DFT results

crystal, space group, system, functional, result
K2CuAs, Cmcm, copper-site nickel (NiCu), "the study of a defect (r²SCAN, along one configuration coordinate)", acceptor-related photoluminescence bandwidth (room temperature) 0.27 eV; HR factor of the defect 15.1
VMnCo2, Fm-3m, (100) surface, r2SCAN, surface energy per unit area 2.8 J/m^2
Cd2In2Se5, R3m, no spin, r²SCAN+rVV10, ρ 5.67 g cm⁻³; energy of cohesion 3.06 eV per atom
Cu2HfSi2S6, C2, -, HSE06, calculated electronic band gap 2.0 eV
Sr3SnH2, Cmcm, -, r²SCAN+rVV10, formation energy from the elements -0.7 eV per atom
CuBe3, P-4m2, -, r2SCAN, ρ 4.34 g cm⁻³; E_hull (compound itself excluded from the hull) -6 meV per atom; energy of cohesion 3.94 eV per atom; N(EF) 0.11 per eV per atom
NiSiTe, P213, -, r²SCAN+rVV10, magnetic moment per atom 0.0 μ_B/atom
NaReO4, I41/a, -, HSE06, calculated direct band gap 5.05 eV